We ran PET-OMat-S (machine-learned potential) on Rh3La2Ge (R-3m) ((0001)-plane biaxial strain: -1.5%) and found that its E(ε) − E(0) is 4.246 meV/atom and its avg. in-plane stress (+ = tension) is -2.481 GPa.
We ran DFT (PBEsol) on CuLu3O6 (P-1) (+2% uniaxial strain parallel to [100]) and found that its E(ε) − E(0) is 2.454 meV/atom and its tension-positive uniaxial stress is 3.224 GPa.
We ran MS-PBEl on Na3H2At (I4/mmm) ((001)-plane biaxial strain: +2%) and found that its E(ε) − E(0) is 3.170 meV/atom and its avg. in-plane stress (+ = tension) is 0.986 GPa.
We ran PET-MAD-S 1.6+D3(BJ) (machine-learned potential) on 1T-HfSe2 (P-3m1) (+2.4% shear strain between [1-100] and [11-20]) and found that its E(ε) − E(0) is 2.156 meV/atom and its τ is 1.135 GPa.
When ordered Sn0.25Ge0.75S0.5Se0.5 (R3m) ((0001)-plane biaxial strain: -0.5%) is calculated with DFT (PBEsol), the E(ε) − E(0) is 0.342 meV/atom and the avg. in-plane stress (+ = tension) is -0.502 GPa.
When CdSiF6 (R-3) (+1% biaxial strain in the (10-10) plane) is calculated with r2SCAN meta-GGA, the E(ε) − E(0) is 0.523 meV/atom and the avg. in-plane stress (+ = tension) is 0.677 GPa.
When Zn3Se2Te (Imm2) ((001)-plane biaxial strain: -3%) is calculated with SevenNet-l3i5+D3(BJ) (machine-learned potential), the E(ε) − E(0) is 7.339 meV/atom and the avg. in-plane stress (+ = tension) is -1.678 GPa.
We ran MACE-MPA-0 (machine-learned potential) on ordered Ga0.75Al0.25N (P-43m) (-0.8% uniaxial strain parallel to [001]) and found that its E(ε) − E(0) is 0.326 meV/atom and its tension-positive uniaxial stress is -1.120 GPa.